AgBi$_{4}$F$_{13}$ in I$\bar{4}$, antisite Bi on the Ag sublattice / hybrid DFT (HSE06) (remark: further charges may be stable) / double donor level (2+/+) above E$_{v}$ 3.94 eV / double donor level (2+/+) below E$_{c}$ 1.72 eV
Sc$_{2}$VO$_{5}$ in P1, Sc–V antisite pair, charge: 0 / r2SCAN+U / defect formation energy E$_{form}$ of a closely spaced antisite pair 0.44 eV
ordered CaSe$_{0.2}$S$_{0.8}$ in C2/m, F substitutional on Se / DD-RSH-CAM / donor level (+/0) above E$_{v}$ 3.95 eV / donor level (+/0) below E$_{c}$ 0.05 eV
YZr4N4 in I4/m, (100) surface, ending in half a plane of Y over ZrN / DFT (r2SCAN) / work function 2.67 eV
CaMnSi2O6 in C2/c, (010) surface, ending in 2 O over Ca, from the bulk band edges / hybrid DFT (HSE06) / valence band maximum below the vacuum level 6.36 eV
Zr$_{2}$Pt$_{2}$GaSb in I$\bar{4}$2d, C substitutional on Sb, at the defect's most favorable μ limit / r2SCAN with HSE06 band edges / defect formation energy of the 0 charge state for E$_{F}$ at the valence band edge 5.71 eV / defect formation energy of the -1 charge state for E$_{F}$ at the valence band edge 5.75 eV
LaPdGa6 in P4/mmm, (001) surface, ending in Ga over 2 Ga / DFT (r2SCAN) / work function 4.22 eV
ordered CdSn$_{0.5}$Ge$_{0.5}$P$_{2}$ in I$\bar{4}$, Sb substitutional on Ge / r2SCAN with HSE06 band edges / unpaired electron number in the q = +1 state 0.00 / unpaired electron number in the q = 0 state 1